clean RuAl(110) surface, ordered monolayer of the amine C4H11N (R-NH2 → RNH2*, R = butyl), grafting density 3.99 molecules/nm², 1 per simulation cell; BEEF-vdW on rev-vdW-DF2 geometries (remark: not checked against measurements; r2SCAN+rVV10's magnetism here may be an artefact); reaction energy per molecule (from the uncoated surface and the gas, negative if favourable): -0.85 eV; work function of the uncoated surface: 4.91 eV
product complex of the gas-phase protolysis NbCp(CO)4 + HCOOH → Nb(HCOO)(CO)4 + CpH, total electron spin 0; r²SCAN-D4//ωB97X-D3(BJ) (remark: not checked against measurements); enthalpy at 298 K relative to the separated reactants: 89.5 kJ/mol
amorphous In-Ga-Zn oxide (In:Ga:Zn = 4:1:1), O atom (bonded to 4 In; 3.42 Å from the defect) at an O vacancy with one H 3.5 Å away (charge -1; as H on metal; the missing O was bonded to 2 In and 1 Ga; the metals nearest to the vacant site are In at 1.7 Å, In at 1.8 Å, In at 2.1 Å, In at 3.0 Å and In at 3.6 Å); LAK on r²SCAN geometries (remark: such values missed their lab check; a learned potential made the glass; it may ionize in a larger cell; metals trap two of the electrons, and in HSE06 such forms are almost never as stable as charge +1; the sign means little, as η is near 1); quadrupole coupling C_Q of ¹⁷O: 2.77 MHz
the transition state for diffusion of N into the Ru(10-10) surface, the most weakly bound atom of an adsorbed layer of 4.3 N atoms/nm² (3 per cell), with the others left on the surface, between its most stable site up to 2.15 Å deep and that 2.15 to 4.3 Å deep; rev-vdW-DF2; largest displacement of a host atom (in the cell, from all its N atoms together): 0.40 Å; strain energy of the host lattice (in the cell, from all its N atoms together): 2.06 eV